Simulation summary

dolomite-type MgB2SnO6 by DFT (r2SCAN) => formation enthalpy -2.55 eV atom⁻¹
H2TeO4 (metatelluric acid) in P2_12_12_1, no. 19, same cell size and shape as H2SeO4 by rev-vdW-DF2 => calculated band gap Eg 1.45 eV
ordered Zr0.5Ti0.5O2 in P2_1/m, no. 11 by DFT (PBEsol) (remark: doubtful: the cell's symmetry or starting geometry may have kept it from a lower structure) => average electron effective mass 1.25 m_0
AlB5N6 in P-62m, no. 189 by PBE+D3 => calculated minimum direct energy gap 3.743 eV